We ran AM05 on Y3Ca3P3Te2S (Cm, no. 8) (remark: doubtful: it includes the strain energy of another functional's geometry) and found that its mixing energy relative to CaYPTe and CaYPS in the R3m structure is 23.09 meV/atom.